Simulation summary

Calculations on CoPdTi$_4$ [P2/m, no. 10] with r²SCAN yield a theoretical band-gap energy of 0.0 eV.
Calculations on a film, in (110) orientation, of Al$_4$CoIr$_5$ (~8 Å thick, outermost Co replaced by Ni) with HISS yield a vacuum work function of 5.0 eV.
With MACE-MPA-0 (machine-learned potential), we obtain for a neutral Ti vacancy (next to 1 C and 5 N) in Ti5VC3N3 [Pm] (24-atom cell, from the pure elements) an E$_{form}$ of 5.2 eV.
With DFT-LDA, we obtain for Au$_4$Ga$_4$Ni$_3$PdPt$_4$ [I4mm, no. 107] a DOS within ~0.4 eV of E$_F$ of 0.363 states/eV per atom.
Calculations on a neutral Pt vacancy (site 3 of 4) in Mg2Pt9Sn [P4/mmm] (24-atom cell, from the pure elements) with SCAN (remark: doubtful: it includes the strain energy of another functional's geometry) yield an E$_{form}$ of 2.4 eV.
Calculations on the (100) PPd$_3$Pt surface [C2/m, no. 12] (film thickness 10.9 Å) with GGA-PBEsol yield a DOS within ~0.2 eV of E$_F$ of 0.543 states/eV per atom.
With EAM (force field), we obtain for Al$_4$Co$_3$Pt [Im$\bar{3}$m, no. 229] a volume per atom of 13 Å3/atom.
With r2SCAN+SOC, we obtain for the (10$\bar{1}$1) Cd$_2$Th surface [P6/mmm, no. 191] (film thickness 10.6 Å) (remark: doubtful) a DOS within ~0.2 eV of E$_F$ of 0.710 states/eV per atom.
With r²SCAN, we obtain for the neutral point defect $\mathrm{P_{i}}$ in Ca$_2$GeP$_2$ [Cmc2$_1$, no. 36] (30-atom cell, chemical potentials of the pure elements) an E$_{form}$ of 1.3 eV.
With GGA-PBEsol, we obtain for CdSnO3 [R3c] a harmonic mean of the directional hole effective masses of 2.068 m0, an isotropic shear modulus μ (Hill approximation) of 72.11 GPa, a Young's modulus (Voigt–Reuss–Hill average) of 188.6 GPa, an elastic stiffness coefficient c$_{11}$ of 297.4 GPa, an elastic stiffness coefficient c$_{12}$ of 144.4 GPa and an elastic stiffness coefficient c$_{13}$ of 109.6 GPa.
With PET-OMat-S (machine-learned potential), we obtain for Fe$_4$S$_4$Se$_3$Te [Cm, no. 8] a v$_t$ (polycrystal) of 3.735 km/s and a Debye temperature Θ$_D$ from the average sound velocity of 489.4 K.
Calculations on the point defect $\mathrm{Pb_{Al}}$ in AlBaMgPd [R3m, no. 160] (1 out of 8) with GGA-PBEsol yield a substitutional energy of 0.0 eV.
With GGA-PBEsol, we obtain for the point defect $\mathrm{Al_{Cr}}$ (site 2 of 2) in Cr$_3$Cu$_2$S$_8$Ta [P2/m, no. 10] (1 out of 6) (remark: not the ground state) a DOS within ~0.4 eV of E$_F$ of 0.319 states/eV per atom, a spin polarization P close to the Fermi level of 27.17 %, a total magnetic moment per cell of 14.59 μB and a largest local spin magnetic moment μ$_{spin}$ of 2.636 μB.
Calculations on the point defect $\mathrm{Cu_{Ni}}$ in Ge$_2$NiZr$_2$ [C2/m, no. 12] (1 out of 6) with optB86b-vdW (remark: doubtful: it includes the strain energy of another functional's geometry) yield a substitutional energy of 0.7 eV.
Calculations on WSSe [Pmma] with rev-vdW-DF2 yield a harmonic mean of the directional hole effective masses of 0.761 m0.
Calculations on AsBaHMg [P4/nmm, no. 129] with r²SCAN yield a theoretical minimum direct band gap of 1.856 eV.